First-principles data

Task: estimate the GGA-PBEsol result for thallium gallium ditelluride(101) (space group I4/mcm) (10.5 Å film).
Answer: surface energy 0.37 J/m2

Q: What does optB86b-vdW give for CsCl-type iron monoaluminide(110) (8.2 Å film) (remark: doubtful: it includes the strain energy of another functional's geometry)?
A: The surface energy is 2.32 J/m2.

Q: What does GGA-PBE give for the (111) surface of L12 Au3Ni (space group Pm-3m) (6.9 Å film) (remark: doubtful: it includes the strain energy of another functional's geometry)?
A: The surface energy is 0.83 J/m2.

Q: What does GGA-PBEsol give for a (10-10) slab of potassium hexafluorotitanate(IV) (space group P-3m1) (19.8 Å film)?
A: The surface energy is 0.19 J/m2.

Task: estimate the r2SCAN+rVV10 result for titanium monoarsenide(11-20) (space group P63/mmc) (9.1 Å film) (remark: doubtful: it includes the strain energy of another functional's geometry).
Answer: surface energy 1.69 J/m2

Task: estimate the GGA-PBEsol result for Pb2CGe(11-20) (space group R3m) (8.2 Å film) (remark: doubtful: it includes the strain energy of another functional's geometry).
Answer: surface energy 0.11 J/m2

Task: estimate the PET-OMat-S (machine-learned potential) result for the (100) surface of MoGe2 (space group Pnma) (6.3 Å film).
Answer: surface energy 1.45 J/m2

Q: What does GGA-PBE give for CaMgH4(100) (space group P21/m) (5.8 Å film)?
A: The surface energy is 0.70 J/m2.

Q: What does PBEsol+U give for delafossite PdCoO2(11-20) (space group R-3m) (7.2 Å film) (remark: doubtful: it includes the strain energy of another functional's geometry)?
A: The surface energy is 1.80 J/m2.

Task: estimate the MACE-MPA-0 (machine-learned potential) result for ordered GaP0.5As0.5(11-20) (space group P3m1) (7.8 Å film).
Answer: surface energy 0.56 J/m2

Q: What does DFT-LDA give for NaNbSeS(11-20) (space group P-6m2) (8.5 Å film)?
A: The surface energy is 1.44 J/m2.

Task: estimate the SevenNet-l3i5 (machine-learned potential) result for RuNi(110) (space group P4/mmm) (5.5 Å film).
Answer: surface energy 2.34 J/m2